Computed values

CrThO3 (space group Pnma) by r2SCAN+U -> volumetric mass density 8.40 g/cm³, decomposition energy (negative if stable) 215 meV/atom